formula & symmetry & system & theory & remark & result \\
\hline
Ag2SeO3 & P21/c & Ga substituting for Se, 1 in 8 & r2SCAN & - & total spin moment per cell 1 Bohr magnetons; maximum local spin moment 0.248 Bohr magnetons \\
ZnSiO3 & Ibam & Nb substituting for Zn, 12.5% Nb & r2SCAN & doubtful & total spin moment per cell 2.901 Bohr magnetons \\
MgCd$_5$Te$_6$ & R3 & neutral cadmium vacancy (site 3 of 3), 24-atom simulation cell & TM & doubtful: the moment doesn't fit the electron count, so bands are partly filled on this k-mesh & total spin moment per cell 1.476 Bohr magnetons; maximum local spin moment 0.172 Bohr magnetons \\
2H-AgAlO$_2$ & - & chromium on the silver site, site fraction 1/8 & r²SCAN+rVV10 & - & total spin moment per cell 5 Bohr magnetons; maximum local spin moment 3.460 Bohr magnetons \\
In$_2$Al$_2$NP$_3$ & P3m1 & neutral nitrogen vacancy, 32-atom simulation cell & PBEsol & doubtful & total spin moment per cell 0.259 Bohr magnetons; maximum local spin moment 0.024 Bohr magnetons \\
ordered Mg$_{1.5}$Zn$_{0.5}$SiO$_4$ & P$\bar{3}$m1 & indium on the silicon site, site fraction 1/6 & mTASK & - & total spin moment per cell 1 Bohr magnetons; maximum local spin moment 0.163 Bohr magnetons \\
Na$_2$Li$_2$NpO$_5$ & Cm & lead on the sodium site (site 1 of 2), site fraction 1/8 & PBEsol & - & total spin moment per cell 5 Bohr magnetons; maximum local spin moment 1.186 Bohr magnetons \\
RaIn$_2$P$_2$ & P6$_3$/mmc & neutral indium self-interstitial, 30-atom simulation cell & HSE06 & doubtful & total spin moment per cell 0.500 Bohr magnetons; maximum local spin moment 0.016 Bohr magnetons \\
Cm$_3$CdO$_4$ & R$\bar{3}$m & neutral cadmium vacancy, 32-atom simulation cell & PBEsol+U & - & total spin moment per cell 0.469 Bohr magnetons; maximum local spin moment 6.574 Bohr magnetons \\
Rh2O3(II)-type Fe$_2$O$_3$ & - & phosphorus on the oxygen site (site 1 of 2), site fraction 1/24 & HSE06 & doubtful: the run may have ended in a false, metastable or unconverged electronic or spin state & total spin moment per cell 65 Bohr magnetons \\
MgVO$_3$ & Cmcm & iridium on the vanadium site, site fraction 1/6 & PBEsol & - & total spin moment per cell 4 Bohr magnetons; maximum local spin moment 0.735 Bohr magnetons \\
KSb$_4$F$_{13}$ & I$\bar{4}$ & neutral fluorine vacancy (site 3 of 4), 36-atom simulation cell & LDA & - & total spin moment per cell 1 Bohr magnetons; maximum local spin moment 0.888 Bohr magnetons \\